DFT results

At the DFT-r2SCAN level, Hf₃Pb₂C₂ [P-3m1] (NM calculation) shows a density of 12.23 g/cm³, a cohesive energy of 6.39 eV/atom and a states at Fermi level of 0.61 per eV per atom.
According to r²SCAN+rVV10, LiZrPtTl [F-43m] has a formation energy of -0.65 eV per atom.